transition-state theory on rev-vdW-DF2//r2SCAN+rVV10 (no better than guessing on published processes) run on bare Ru(0001) versus amorphous SiO2 with 4.1 OH per nm², initial uptake of bis(cyclopentadienyl)ruthenium after the inhibitor acetic acid (100 Pa; a full layer wherever it stays), precursor at 10 Pa (remark: this method missed its lab check on sticking probabilities; first steps on ideal surfaces, not a film's selectivity; one patch of a glass that a learned potential made; the slab has a lower form; this approach missed its lab check on selectivity; uptake on Ru(0001) may be too low; uptake on SiO2 may be too high) finished: log10 of the Ru(0001)/SiO2 uptake rate ratio at 150 °C = -38.0